Computed values

r2SCAN meta-GGA run on RhSi (P213), free-standing 1.07 nm diameter [110] nanowire, 46 atoms per repeat, as Rh23Si23 (remark: this method missed its lab check on elements' work functions) finished: work function = 4.68 eV
RPBE on rescaled r²SCAN geometries run on RuAl (Pm-3m), free-standing 1.84 nm diameter [100] nanowire, 60 atoms per repeat, as Al30Ru30 (remark: this method missed its lab check on elements' work functions) finished: work function = 4.20 eV
r²SCAN+rVV10 run on one Zn atom on free-standing graphene with a Stone-Wales defect, as adsorbed, periodic sheet model with 72 atoms finished: work function (on the atom's side) = 4.38 eV
RPBE//r²SCAN+rVV10 run on initially bare Al(111), after adsorbing 4.8 H per nm², 0.83 nm² cell (remark: a rebuilt layer, which a real surface needn't reach; r2SCAN+rVV10 missed its lab check on level shifts) finished: work function = 4.23 eV, change in work function from the unmodified surface = 0.21 eV